Compound; Space group; Case; Theory; Remark; Result
gaseous MoCpMe2⁻; -; triplet, anion of: (cyclopentadienyl)dimethylmolybdenum; ωB97M-V//ωB97X-D3(BJ); "the singlet is spin-contaminated, so the true gap may differ much; a ground state's spin is unsure"; ΔE_elec(singlet − triplet) 0.20 eV
diamond cubic Si; Fd-3m; In on Si's site next to Sn on Si's site, charge 0, spin 1/2, about C3v symmetry, nucleus: Si with 3 Si at 2.33 to 2.35 Å and 1 In at 2.51 Å, 4.14 Å from the atom with the most spin, mean of 3 alike; r2SCAN on HSE06 geometries; the isotropic part lacks core polarization; "Fermi-contact hyperfine coupling a for silicon-29 -4.40 MHz; anisotropic ²⁹Si hyperfine constant b (A∥ = a + 2b) -3.70 MHz"
bixbyite In2O3; #206; substitutional K on the In site, S6-symmetric In site, charge -2, no free-carrier scattering, 1e20 defects/cm³; PBEsol (partly with r2SCAN force constants) + T-matrix and Boltzmann transport; "the same calculation in r2SCAN missed its lab check on dopants that give free carriers; the defect's scattering is probably a little low; rough, as an atom is too loosely held to be harmonic"; "reduction in lattice thermal conductivity at room temperature 12 %; thermal resistivity increment ΔW (300 K) 11 m K/kW"
BaPd2Sb2; #129; r2SCAN structure; PBEsol + Boltzmann transport with a constant mean free path; not checked against measurements; "relative resistivity change in a transverse magnetic field (orbital effect, averaged over three axes, B times mean free path of 100 T nm) 4.2 %; relative resistivity change in a transverse magnetic field (orbital effect, averaged over three axes, B times mean free path of 1000 T nm) 77 %; longitudinal orbital MR (three-axis average, field × mean free path = 100 T nm) 1.9 %; longitudinal orbital MR (three-axis average, field × mean free path = 1000 T nm) 19 %"
tetragonal (P42/nmc) phase of Hf0.5Zr0.5O2 doped with La on 6.25% of cation sites, with 1.56% of the O sites vacant for charge compensation; -; clamped to the polar phase's (001) plane at -1% biaxial strain, in its own lowest orientation, one quasi-random Hf15Zr15La2O63 cell; HSE06 on r2SCAN+rVV10 geometries; not checked against measurements; "highest occupied energy level vs. that of the ferroelectric Pca2_1 film, aligned on the anions -0.06 eV; CBM relative to the polar Pca21 film's CBM, anion-aligned 0.45 eV"
HF2⁻-mediated Si–O bond breaking with NH4⁺ participation in the SiO2 model compound Si(OH)F2-OSiH3 in water; -; 3 further explicit waters, etchant at 1 mol/L, its parts already together, associative path; ωB97M-V/SMD//B3LYP-D4; this method missed its lab check; "reactant complex (RC) electronic energy relative to infinitely separated reactants -40.4 kJ mol⁻¹; electronic energy of TS1 (Si–F bond formation) relative to the isolated reactants -41.3 kJ mol⁻¹; ΔEel (separated reactants → INT1 adduct) -71.9 kJ mol⁻¹; electronic energy of the second transition state relative to the separated reactants (Si-F forms and 3 H transfers) -39.8 kJ/mol; relative electronic energy of the second intermediate (adduct, separated reactants set to zero) -100.7 kJ mol⁻¹; electronic energy of the third transition state (2 hydrogen transfers) with respect to the isolated reactants -63.2 kJ mol⁻¹"
Si vacancy in freestanding monolayer WSi2N4; -; -; rev-vdW-DF2; a further charge may be stable; equilibrium charge state at midgap -2 e
α-Al2O3 (0001) (hydroxylated, bridging OH: 15.3 nm⁻²); -; "Al atom (in AlCl; bonded to Cl, and to 3 O of the surface) of the adsorbed product of the step O-H* + O-AlMeCl* → (O)2AlCl* + CH4 (earlier: AlMe2Cl monomer binds at O-H and loses Me as CH4), coverage 0.73 per nm²"; r2SCAN ΔSCF on r2SCAN+rVV10 geometries; "its lab check passed, but had no case like this; the product may have lower forms"; "EB(Al 2p3/2) − EB(substrate Al 2p3/2) 0.52 eV; initial-state component of the Al 2p3/2 binding energy shift with respect to the substrate line 0.17 eV; final-state (screening) contribution to the Al 2p3/2 binding energy shift from the substrate line 0.35 eV"